Calculated properties

| formula | symmetry | case | method | result |
|---|---|---|---|---|
| HfCuGa2 | P4/mmm | - | PET-OMAD-S (machine-learned potential) | enthalpy of formation -0.40 eV atom⁻¹ |
| Ni3PdO4 | Fmmm | - | DFT-r2SCAN | volume per atom 10.4 Å³ per atom |
| RbHg2InSe4 | I222 | constrained to the CsHg2InSe4 lattice | DFT-r2SCAN | average nearest-neighbor distance 2.651 angstrom; mean bond length between the Rb site and its 8 nearest neighbours 3.768 angstrom |
| InAl3P4 | Amm2 | at 1.5 GPa | GFN1-xTB (tight binding) | volume per atom 22.3 Å³ per atom |